Simulation summary

## cubic MgTi3N in Pm-3m, cubic
PET-OMat-S (machine-learned potential) results
longitudinal speed of sound in a polycrystal: 7.662 km/s
transverse speed of sound in a polycrystal: 4.312 km/s
elastic Debye temperature: 582.2 K

## cubic MoCu3Te4 in P-43m, cubic
PET-OMat-S (machine-learned potential) results
longitudinal speed of sound in a polycrystal: 2.830 km/s
transverse speed of sound in a polycrystal: 1.684 km/s
elastic Debye temperature: 187.6 K

## cubic LiVPtZn in F-43m, cubic
optB88-vdW results
longitudinal speed of sound in a polycrystal: 4.797 km/s
transverse speed of sound in a polycrystal: 2.499 km/s
elastic Debye temperature: 347.9 K

## ScCuZnAl in F-43m
MACE-MPA-0 (machine-learned potential) results
longitudinal speed of sound in a polycrystal: 5.344 km/s
transverse speed of sound in a polycrystal: 2.916 km/s
elastic Debye temperature: 388.6 K

## Fe6Mn5Ni in Immm
PBEsol results
remark: doubtful
longitudinal speed of sound in a polycrystal: 6.823 km/s
transverse speed of sound in a polycrystal: 4.045 km/s
elastic Debye temperature: 611.2 K

## cubic Pd7Pb in Fm-3m, cubic, cell parameters taken from Ag7Pb
EAM (force field) results
longitudinal speed of sound in a polycrystal: 2.852 km/s
transverse speed of sound in a polycrystal: 1.230 km/s
elastic Debye temperature: 155.8 K

## cubic ZrCu4Mg in F-43m, cubic
PET-OMat-S (machine-learned potential) results
longitudinal speed of sound in a polycrystal: 4.954 km/s
transverse speed of sound in a polycrystal: 2.636 km/s
elastic Debye temperature: 358.9 K

## cubic RhCoHgAl in F-43m, cubic
MACE-MPA-0 (machine-learned potential) results
longitudinal speed of sound in a polycrystal: 4.489 km/s
transverse speed of sound in a polycrystal: 1.869 km/s
elastic Debye temperature: 255.7 K

## tetragonal Rh2CoIn in I4/mmm, tetragonal
PBEsol results
longitudinal speed of sound in a polycrystal: 4.928 km/s
transverse speed of sound in a polycrystal: 2.163 km/s
elastic Debye temperature: 299.5 K

## cubic Cr4AgZnSe8 in F-43m, cubic
PET-OMat-S (machine-learned potential) results
longitudinal speed of sound in a polycrystal: 4.287 km/s
transverse speed of sound in a polycrystal: 2.129 km/s
elastic Debye temperature: 255.7 K

## A15 Zr3Sn in Pm-3n, cubic
PET-OMat-S (machine-learned potential) results
longitudinal speed of sound in a polycrystal: 4.431 km/s
transverse speed of sound in a polycrystal: 2.216 km/s
elastic Debye temperature: 262.5 K

## monoclinic VO2 in C2/m, monoclinic
PBEsol results
longitudinal speed of sound in a polycrystal: 7.453 km/s
transverse speed of sound in a polycrystal: 3.917 km/s
elastic Debye temperature: 603.4 K
lab value: VO2 (semiconducting (low-temperature), P21/c): Debye temperature = 750 K (150 to 300 K, calorimetric, heat capacity)